Simulation summary

Formula  Space group  System  Method  Density of states within about 0.4 eV of the Fermi level [states/eV per atom]
CdSnS2  P4/mmm  neutral H interstitial, 32-atom cell  HSE06+D3(BJ)  0.104